Calculated properties

At the r2SCANh level, Ca4ZnO5 [I4, #79] shows a magnetic moment of 0.00 μB/atom.
At the r²SCAN level, MgVO3 [P-1, #2] shows a magnetic moment of 0.00 μB/atom.
At the r²SCAN level, Ca2GdTaO6 [P21/c] (remark: the magnetic order is undecided) shows a magnetic moment of 0.70 μB/atom.
According to optB86b-vdW, Y3C2 [P-3m1] has a magnetic moment of 0.00 μB/atom.
At the r²SCAN level, Ba3Al2N4 [Pnna, #52] shows a magnetic moment of 0.00 μB/atom.
At the HSE level, Ba3Ta2O8 [R-3m, #166] shows a magnetic moment of 0.00 μB/atom.
According to r2SCAN+rVV10, InTeS [P21/c, #14] has a magnetic moment of 0.00 μB/atom.
According to r²SCAN, MnN [F-43m] has a magnetic moment of 0.00 μB/atom.